First-principles data

Crystal & Space group & Functional & Result \\
\hline
Na3TbEr2S6 & C2/m & r²SCAN & mean atomic volume 22.4 A^3/atom \\
Na3TmBi2S6 & C2/m & r²SCAN & hole effective mass at 2° from the a axis 0.35 m_0; mh* (∥ b) 0.81 m_0; effective mass of holes at 2° to the ab-plane normal 2.1 m_0 \\
ZrF4·3H2O & P-1 & HSE & calculated bandgap energy 7.65 eV \\
Tl4Y3PaTe8 & R-3m & r2SCAN+rVV10 & ΔHf -1.10 eV per atom \\